DFT results

crystal  symmetry  system  observed  functional  remark  result
Pd2AuIn2  -  thin film exposing the (100) face, about 11 Å thick (on the ordered crystal's own axes), with Sn for the outermost In  -  PBEsol  -  mean distance to the nearest neighbour 2.730 Å; height between the outermost atoms 9.597 Å; distance from a replaced site to the nearest atom of the rest of the film 2.795 Å
D019 WIr3  -  -  -  BLYP  doubtful: it includes the strain energy of another functional's geometry  energy of formation -0.26 eV/atom
cubic Li2CdGe  Fm-3m, #225  -  -  r2SCAN  -  lattice constant a 6.379 Å
tetragonal Au2Ag3  I4/mmm, #139  Li dopant on an Ag site (next to 8 Ag and 4 Au), 1 in 15  -  r2SCAN  -  density of states within about 0.4 eV of the Fermi level 0.238 states/eV per atom
rhombohedral MnRuFeAl  R3m, #160  -  -  PBEsol  -  lattice constant a 4.079 Å; lattice constant c 9.967 Å
trigonal ordered Sn0.5Si1.5GeC  P3m1, #156  neutral C vacancy (next to 3 Si and 1 Sn), 32-atom cell  -  PBEsol  -  density of states within about 0.4 eV of the Fermi level 0.189 states/eV per atom
(110)-oriented tetragonal Rh8Pt surface  I4/mmm, #139  11.4 Å film  -  PBEsol  -  work function 5.26 eV
rhombohedral Bi3Se4  R-3m, #166  Sn dopant on a Bi site (site 2 of 2), 1 in 12  -  r²SCAN+D3(BJ)  -  lattice constant a 4.269 Å; lattice constant c 38.75 Å; mean distance from the doped site to its 6 nearest neighbours 3.036 Å; change in volume per atom -0.067 %
(10-10)-oriented trigonal CsK2At3 surface  P-3m1, #164  4.5 Å film  -  LDA  -  ionization energy 5.13 eV
monoclinic ordered In0.25Ga0.75Te0.25Se0.5S0.25  Pm, #6  -  -  r²SCAN+D3(BJ)  -  energy of formation -0.59 eV/atom
orthorhombic MgZr3N  Pmmm, #47  neutral O interstitial, 30-atom cell  -  PBEsol  -  density of states within about 0.4 eV of the Fermi level 0.632 states/eV per atom
Ni5AuCu2In4  P3m1  Zn substituting for Cu (next to 3 Au, 5 In and 6 Ni), 1 in 6  -  r²SCAN+rVV10  -  substitution energy -0.16 eV
NaO  Immm  (010) surface, 12.1 Å film  -  r2SCAN  -  electron affinity 2.13 eV
monoclinic ordered Mg0.2Cd0.8Se0.2Te0.8  Cm, #8  Sb dopant on a Te site (site 1 of 4), 1 in 12  -  HSE06  -  calculated widest gap near the Fermi level 1.485 eV; calculated gap between filled and empty levels 0.000 eV
(10-10)-oriented rhombohedral Ti3Mo3Al2 surface  R32, #155  4.1 Å film  -  PBEsol  -  density of states within about 0.2 eV of the Fermi level 1.050 states/eV per atom
tetragonal Ti3MoNi2  P4/mmm, #123  neutral Ti vacancy (next to 8 Ni and 6 Ti), 24-atom cell  -  PBEsol  -  density of states within about 0.4 eV of the Fermi level 0.975 states/eV per atom
tetragonal Zr3GeO8  I-42m, #121  Mo dopant on a Ge site, 1 in 4  -  HSE06  -  calculated gap between filled and empty levels 3.184 eV; net spin moment of the cell 2 μB
TaAg5Pt3  Imm2  -  -  r2SCAN  -  density of states within about 0.4 eV of the Fermi level 0.454 states/eV per atom
CaPt7Sb2P2  I4/mmm  neutral P vacancy, 24-atom cell  -  HSE06  doubtful: the average over energy may be far from the value at the Fermi level itself, and can even change the other way  density of states within about 0.4 eV of the Fermi level 0.251 states/eV per atom
monoclinic CoPtNiAl  Cm, #8  Sn dopant on an Al site, 1 in 9  -  PET-OMat-S (machine-learned potential)  -  substitution energy 1.83 eV
cubic NaMgIrH6  F-43m, #216  neutral H vacancy, 36-atom cell  -  DD-r²SCANH  doubtful  calculated widest gap near the Fermi level 2.034 eV
orthorhombic ordered VTa0.5Nb0.5O4  Immm, #71  -  -  SCAN+rVV10  -  net moment 0.33 μB/atom
(100)-oriented tetragonal Sn4PSe3 surface  I4/mmm, #139  8.7 Å film  -  r2SCAN  -  surface energy 0.26 J/m2
Sr2Au4AlSn3  P-4m2  neutral Sr vacancy, 30-atom cell  -  r2SCAN  -  mean outward shift of the defect site's first shell of neighbours -0.008 Å; largest shift of a host atom 0.171 Å
PdCuAl2  P4/mmm  -  -  r2SCAN  -  lattice constant a 4.247 Å; lattice constant c 3.017 Å
triclinic ordered MgSn0.25Ge0.75N2  P1, #1  -  -  r2SCAN  -  volume 12.3 Å³/atom
beta-hafnium molybdate  C2/c, #15  Bi dopant on a Hf site, 1 in 4  -  r2SCAN  -  lattice constant a 11.52 Å; lattice constant b 7.966 Å; lattice constant c 7.517 Å; mean distance from the doped site to its 8 nearest neighbours 2.310 Å; change in volume per atom 2.445 %
ramsdellite TiO2  Pnma  (100) surface, 18.8 Å film  TiO2 (phase not stated): ionisation energy 7.3 eV  HSE03  -  ionization energy 8.90 eV
cubic Sc2Co6B  Fm-3m, #225  neutral Co antisite on the B site, 36-atom cell  -  PBEsol  -  density of states within about 0.4 eV of the Fermi level 1.043 states/eV per atom; spin polarisation near the Fermi level -46.45 %; net spin moment of the cell 21.22 μB; largest spin moment on one atom 1.761 μB
La2Zr2O7  Fd-3m  Fe substituting for Zr, 1 in 8  -  PBEsol+DMFT  -  largest lasting moment of a d shell in the paramagnet 3.901 μB; largest instantaneous moment of a d shell 4.013 μB
(010)-oriented monoclinic Cu2HgIn2S5 surface  Cm, #8  3.9 Å film  -  PBEsol  -  electron affinity 4.14 eV
hexagonal WRh3  P63/mmc, #194  -  -  HSE06  -  calculated band gap 0.00 eV